Simulation summary

formula  space group  case  functional  remark  γ$_{surf}$ [J/m^2]
MoPt$_5$  Cmmm  (100) facet, 7.8 Å film  TM  doubtful: it includes the strain energy of another functional's geometry  2.66
Ba$_2$MgAu  R3m  (11$\bar{2}$0) facet, 4.7 Å film  PET-OMat-S (machine-learned potential)  -  0.32
Ti$_6$C$_3$O$_2$  C2/m  (110) facet, 8.7 Å film  r2SCAN meta-GGA  -  2.84
SrScCuTe$_3$  P2$_1$/m  (010) facet, 10.5 Å film  PET-OMAD-S (machine-learned potential)  -  0.59
TiCo2Al3  P4/mmm  (110) surface, 4.0 Å film  HSE06 hybrid DFT  doubtful: it includes the strain energy of another functional's geometry  1.56
RbAuSe  Cmcm  (100) surface, 6.8 Å film  DFT-LDA  doubtful: it includes the strain energy of another functional's geometry  0.29
SrPt2Si  P6222  (11-20) surface, 7.2 Å film  MS0  doubtful: it includes the strain energy of another functional's geometry  1.44
corundum-type titanium sesquioxide  -  (11$\bar{2}$0) facet, 5.0 Å film  r2SCAN+D3(BJ)  -  1.73
ordered Hg$_{0.2}$Zn$_{0.8}$Te  Imm2  (010) facet, 10.9 Å film  Stillinger-Weber (force field)  -  0.70
SrSbO$_2$Cl  P2$_1$/m  (110) facet, 10.5 Å film  r2SCAN+rVV10  -  0.51
LaCrS3  Pnma  (010) surface, 7.5 Å film  PET-OMat-S (machine-learned potential)  -  0.72
ordered In$_{0.8}$Ga$_{0.2}$P$_{0.8}$Sb$_{0.2}$  Imm2  (100) facet, 4.2 Å film  SevenNet-0 (machine-learned potential)  -  0.40
CeIrSb  Pnma  (010) facet, 9.1 Å film  MS-B86bl  doubtful: it includes the strain energy of another functional's geometry  1.14
Hf$_2$CrIn  P4/mmm  (110) facet, 6.9 Å film  HSE06 hybrid DFT  doubtful: it includes the strain energy of another functional's geometry  1.42
tetragonal HoCu2Si2(100)  I4/mmm  7.8 Å film  DFT (PBEsol)  -  1.76
YNb$_2$Ru$_3$  P4/mmm  (110) facet, 4.4 Å film  HSE06 hybrid DFT  doubtful: it includes the strain energy of another functional's geometry  1.96
Li3SbO4  P2/c  (010) surface, 12.2 Å film  PBEsol+D3(BJ)  doubtful: it includes the strain energy of another functional's geometry  2.43
RuBiAs  P2$_1$/c  (010) facet, 12.9 Å film  HSE06 hybrid DFT  doubtful: it includes the strain energy of another functional's geometry  0.85
magnesium orthogermanate  Pbam  (010) facet, 13.5 Å film  DFT-LDA  doubtful: it includes the strain energy of another functional's geometry  1.73
YTiGe  I4/mmm  (100) facet, 6.0 Å film  HSE06 hybrid DFT  doubtful: it includes the strain energy of another functional's geometry  1.70
Ba$_2$HfS$_2$Se$_2$  I4/mmm  (100) facet, 12.3 Å film  DFT (PBEsol)  -  0.56
U$_2$N$_2$Te  I4/mmm  (101) facet, 7.3 Å film  PBEsol+D3(BJ)-ATM  -  1.85
Mo$_6$Ag  Fmmm  (010) facet, 8.8 Å film  r2SCAN meta-GGA  -  2.58
Sc$_2$NiIn$_2$Sn$_4$  Cmmm  (100) facet, 8.5 Å film  SG4  doubtful: it includes the strain energy of another functional's geometry  1.09
LaZr$_2$Ga$_2$  I4/mmm  (100) facet, 8.5 Å film  HSE06 hybrid DFT  doubtful: it includes the strain energy of another functional's geometry  1.51
AgCu$_9$  Pmmm  (110) facet, 6.3 Å film  MACE-MPA-0 (machine-learned potential)  -  1.10
TiGa$_2$F$_8$  C2/m  (010) facet, 10.3 Å film  HSE06 hybrid DFT  -  0.32
YGeBi  Cmcm  (001) facet, 12.4 Å film  r2SCAN meta-GGA  -  0.64
Cs2ThI6  P-3m1  (10-10) surface, 14.5 Å film  SOGGA  doubtful: it includes the strain energy of another functional's geometry  0.06
Mg$_2$Ni$_3$In  P6$_3$/mmc  (10$\bar{1}$0) facet, 8.8 Å film  DFT (PBEsol)  -  1.57
ordered In$_{0.2}$Al$_{0.8}$N  I$\bar{4}$  (100) facet, 7.1 Å film  r2SCAN meta-GGA  -  3.55
Mg$_8$Rh$_2$Au  C2/m  (001) facet, 6.2 Å film  DFT-LDA  doubtful: it includes the strain energy of another functional's geometry  1.31